{"formula": "PKU-5 (Al4B6O15)", "case": "Al on B's site, site 9b at 0.2 0.14 0.66", "xc": "HSE06", "(0/2−) CTL above the VBM [eV]": 6.13, "(0/2−) CTL below the CBM [eV]": 1.63}
{"formula": "orthorhombic GaScSr2O5", "case": "H interstitial defect (H(i)), at the chemical potential limit most favorable to the defect", "xc": "r²SCAN with HSE06 band edges", "formation energy E_f of the defect with charge +1 for a Fermi level at the top of the valence band [eV]": -1.39, "formation energy E_f of the defect with charge -1 for a Fermi level at the top of the valence band [eV]": 4.29}
{"formula": "hexagonal Nb3YS6", "sg": "P6_3/mcm", "case": "(0001)-oriented surface, top layer a half-occupied layer of Y, then 3 S", "xc": "r2SCAN", "surface energy γ [J m-2]": 1.1}
{"formula": "tetragonal SnCd2SiAs4", "sg": "I-4", "case": "(001)-oriented surface, top layer a half-occupied layer of As, then CdSi and, on the other side, top layer a half-occupied layer of As, then CdSn", "xc": "r²SCAN+rVV10", "surface energy averaged over both terminations [J m-2]": 0.88, "tensile surface stress averaged over both faces and all in-plane directions [N/m]": 1.1}